compound  symmetry  theory  hole mass (harmonic mean over directions) [m_e]
LaTaN2Se  P4mm  SCAN+rVV10  0.412
KTlO2  P-3m1  MS2  1.142